{"compound": "tetragonal NiPt2Zn", "space_group": "I4/mmm", "method": "PBE", "density [g/cm³]": 15.23, "energy above competing phases [meV/atom]": 18, "cohesive energy [eV/atom]": 4.55, "states at Fermi level [per eV per atom]": 1.20}
{"compound": "TaSiTe", "space_group": "P4/nmm", "method": "r2SCAN+rVV10", "density [g/cm³]": 8.88, "cohesive energy [eV/atom]": 5.65, "states at Fermi level [per eV per atom]": 0.386}